Simulation summary

At the hybrid DFT (HSE06) level, interstitial Cr diffusion in HfO2 (space group Pca21) (path: the lowest for long-range travel along one line, charge 0) (remark: a change of spin could lower the barrier; the supercell may bias an open shell's anisotropy; not checked against measurements) shows a slope of the migration barrier with tensile biaxial strain in the (001) plane of -200 meV/% and a slope of the migration barrier with tensile strain under uniaxial stress along [100] of -134 meV/%. According to DFT (PBEsol), interstitial Ag diffusion in wurtzite BeO (space group P63mc) (path: the lowest for long-range travel within one plane, charge 0) (remark: a rival form or path lies close; the supercell may bias an open shell's anisotropy; not checked against measurements) has a slope of the migration barrier with tensile biaxial strain in the (001) plane of -111 meV/%, a slope of the migration barrier with tensile strain under uniaxial stress along [100] (minimum over orientations) of -96 meV/% and a slope of the migration barrier with tensile strain under uniaxial stress along [100] (maximum over orientations) of 17 meV/%. At the hybrid DFT (HSE06) level, interstitial vanadium diffusion in argutite (GeO2) (path: the lowest for long-range travel along one line, charge +3) (remark: the supercell may bias an open shell's anisotropy; not checked against measurements) shows a slope of the migration barrier with tensile biaxial strain in the (001) plane of -55 meV/% and a slope of the migration barrier with tensile strain under uniaxial stress along [100] of -15 meV/%.